Calculated properties

Crystal, Space group, Case, Theory, Remark, Result, observed
Al₂CaO₄, "P2₁, monoclinic", "ion: H, by: interstitial, directions: 1", "r2SCAN (on a learned potential's structures, which DFT didn't relax again where its forces were small, with any size correction from that potential's own relaxations)", -, hydrogen interstitial migration energy along the most favorable pathway 0.856 eV, -
CoLu₁₂O₂₈Ta₃, "P1, triclinic", -, hybrid DFT (HSE06), -, calculated VBM–CBM gap 1.2 eV, -
CuSbTe₂, "Pnma, orthorhombic", -, r2SCAN+rVV10, -, cell volume per atom 29 A^3/atom, -
O₂Si, "Ibam, orthorhombic", Cr(Si), "the study of a defect (r2SCAN, along one configuration coordinate)", -, full width at half-maximum (FWHM) of the defect-related PL band at 300 K 0.90 eV; total Huang-Rhys (HR) factor of the defect centre 13.3, -
zincblende MgSe, -, -, hybrid DFT (HSE06), -, calculated minimum vertical gap between the valence and conduction bands 3.60 eV; bandgap calculated with spin–orbit coupling (SOC) 3.46 eV; theoretical density 3.24 g cm⁻³; energy relative to the most stable decomposition products 6 meV/atom, "band gap 4.05 eV (zinc blende, 300 K); MgSe (rock salt, Fm-3m): density 4.21 g/cm³"
M'-type O₄TaY, -, -, DD-RSH-CAM with spin-orbit coupling, -, calculated minimum direct energy gap less the fundamental gap with the dielectric-dependent range-separated hybrid DD-RSH-CAM 0.46 eV, -
MoNb₅, "C2/m, monoclinic", -, DFT (r2SCAN), -, modulus of elasticity in shear 27 GPa; elastic modulus 78 GPa, -
La₃Ni (010) surface, "Pnma, orthorhombic", no spin, r2SCAN+rVV10, -, vacuum work function 2.8 eV, -
AuNi₄Sc (331) surface, "F-43m, cubic", -, DFT (r2SCAN), -, specific surface energy 2.1 J/m2, -
CoGe15Te8Se8, P1, -, DFT (r2SCAN), -, ΔHf -0.1 eV per atom, -
Pt₃Sc₂Ti (111) surface, "P4/mmm, tetragonal", -, DFT-PBEsol, -, vacuum work function 3.7 eV, -
NbTi₂Tl (110) surface, "Cmcm, orthorhombic", -, DFT (r2SCAN), "on (110), O next to Ti, H to Nb and Ti", "ΔE‡_diss(H₂O*, r²SCAN) 0.33 eV; DFT-r2SCAN transition-state energy for bond cleavage in H₂O -0.648 eV; dissociative chemisorption energy of H₂O with fragments on neighbouring sites at the r²SCAN level -2.50 eV", -
SnTe₂, "P-3m1, trigonal", -, vdW-DF3-opt2, -, ΔHf -0.1 eV per atom, -
ZrTiZn2, P4/mmm, -, DFT (r2SCAN), -, theoretical density 6.69 g cm⁻³; energy relative to the most stable decomposition products 19 meV/atom; cohesive energy (E_coh) 3.60 eV per atom; density of states at the Fermi level 0.18 per eV per atom, -
α-Hg, R-3m, (10-11) surface, r2SCAN+rVV10, -, specific surface energy 0.4 J/m2, -
IrNiO₄, "Cmmm, orthorhombic", -, r2SCANh, -, calculated VBM–CBM gap 0.4 eV, -